DFT results

compound & case & method & shortest nonbonded C···N distance between adsorbate C and surface N [Å] & largest C-F bond length change upon adsorption [Å] \\
\hline
CF2 adsorbed on a free monolayer of h-BN & coverage 0.74 per nm², intact & r²SCAN+rVV10 & 2.92 & 0.004 \\